Computed values

RuZnLaSrO6 [Pc, no. 7], neutral vacant O site (Va_O)
functional: r2SCAN
change in total supercell magnetisation on introducing a vacancy: 0.01 Bohr magnetons